Compound & Space group & Case & Theory & Remark & Average electron effective mass [m₀] \\
\hline
ordered Ba$_{0.5}$Sr$_{0.5}$TiO$_{3}$ & P4mm & - & r²SCAN & doubtful & 0.65 \\
BaSrZr2O6 & P4/mmm & - & GGA-PBEsol & - & 0.49 \\
GaTe & - & sheet & GGA-PBEsol & - & 0.27 \\
cubic perovskite YAlO$_{3}$ & - & at 7.5 GPa & GGA-PBEsol & - & 0.44 \\
Ga$_{5}$AlAs$_{6}$ & Cm & ε$_{biax}$ = +1% in the (001) plane & GGA-PBE & doubtful: the gap is so narrow that the bands may be inverted & 0.02 \\
TiSiO$_{4}$ & Cmmm & - & TASK & - & 1.03 \\
HfGeSi$_{4}$N$_{8}$ & Pm & - & GFN1-xTB (tight binding) & doubtful & 6.87 \\
SnSi7C8 & Cm & - & LAK & doubtful & 0.37 \\
GeSi3 & P3m1 & +2.4% biaxial strain in the (0001) plane & GGA-PBE & - & 0.12 \\
ordered Ba$_{0.5}$Ca$_{0.5}$TiO$_{3}$ & P4/mmm & [001] axis strained uniaxially by +2% & GGA-PBE & - & 0.60 \\
cubic CaSnO$_{3}$ & - & - & GGA-PBE & - & 0.20 \\
ordered Mg$_{0.5}$Zn$_{0.5}$Se$_{0.75}$Te$_{0.25}$ & Cm & - & GGA-PBE & - & 0.14 \\
NaSbSeTe & R3m & - & GGA-PBE & - & 0.15 \\
HfO2 & P42/nmc & - & SCAN & - & 0.88 \\
ScInAl$_{2}$O$_{6}$ & R3 & [0001] axis strained uniaxially by -1.5% & GGA-PBE & - & 0.41 \\
YInGa$_{2}$O$_{6}$ & R3 & - & DFT-LDA & - & 0.27 \\